Simulation summary

crystal & space group & system & method & remark & surface energy [J/m2] \\
\hline
(11$\bar{2}$0)-oriented BeZn$_{2}$Se$_{2}$Te surface & #156 & 8.0 Å thick & hybrid DFT (HSE06) & - & 0.36 \\
BaPtZn & P-6m2 & (11-20) surface, 17.5 Å film & DFT (PBEsol) & - & 0.80 \\
(10$\bar{1}$0)-oriented Ba$_{2}$Cu$_{6}$P$_{3}$ surface & #189 & 13.3 Å thick & DFT (r2SCAN) & - & 0.61 \\
BaN3Cl & P21/m & (010) surface, 6.7 Å film & PBEsol+D3 & doubtful: it includes the strain energy of another functional's geometry & 0.50 \\